Computed values

DFT-r2SCAN gives Li3Ag3CuF8 (C2/m) an electron effective mass m* of 20.00 m0.